Simulation summary

- Pb₄S₂SeTe (space group P1̄, No. 2), V(Pb)× defect (next to 3 S and 3 Se), pure-element reservoirs, 32-atom supercell: LAK (remark: doubtful: it includes the strain energy of another functional's geometry) formation energy 2.66 eV
- LaAuGa2Al4 (space group P4/mmm), Hg substituting for Ga, 1 in 8: r2SCAN+SOC substitution energy -0.01 eV